Simulation summary

GaAl6N7 (R3m, #160) ((0001) biaxial strain, ε_∥ = +1%, ε_⊥ = 0) was studied in DFT (PBE), where its computed band gap E_g equals 2.90 eV.
Within MACE-MPA-0 (machine-learned potential), WMo2GeSi5 (Cm, #8) (remark: without LO-TO splitting) is found to have a highest optical phonon frequency at Γ of 383 1/cm.
Within r2SCAN meta-GGA, Al3As2Sb (C222_1, #20) is found to have a formation energy from the elements of -0.48 eV atom⁻¹.
La3ScIn4 (I4mm, #107) was studied in SevenNet-0 (machine-learned potential), where its Voigt–Reuss–Hill shear modulus equals 10.38 GPa, its VRH-averaged elastic modulus E equals 29.03 GPa, its second-order elastic constant C11 equals 58.96 GPa, its second-order elastic constant C12 equals 37.91 GPa, its second-order elastic constant C13 equals 43.11 GPa and its second-order elastic constant C33 equals 63.35 GPa.